When F on O's site next to Hf on Si's site in α-quartz SiO2 [P3221] (charge 0, spin 1/2, about C1 symmetry, nucleus: F with 1 Hf at 1.99 Å and 1 Si at 2.18 Å, part of the defect, 2.18 Å from the atom with the most spin) is calculated with DD-PBE0 on HSE06 geometries (remark: this charge is never the stable one), the isotropic ¹⁹F hyperfine coupling constant is 575 MHz, the ¹⁹F dipolar hyperfine coupling T (A∥ = A_iso + 2T) is 203 MHz and the net spin within the atom's Voronoi cell is 0.129 electrons.
When Ga on Zr's site next to interstitial F in monoclinic ZrO2 [P21/c] (charge -1, spin 1/2, about C1 symmetry, nucleus: F with 3 Zr at 2.15 to 2.68 Å and 3 O at 2.38 to 2.45 Å, part of the defect, 2.38 Å from the atom with the most spin) is calculated with PBEsol on HSE06 geometries (remark: this charge is never the stable one; in a test radical the isotropic part was over 25% off the all-electron value), the isotropic ¹⁹F hyperfine coupling constant is -5.95 MHz and the ¹⁹F dipolar hyperfine coupling T (A∥ = A_iso + 2T) is -3.84 MHz.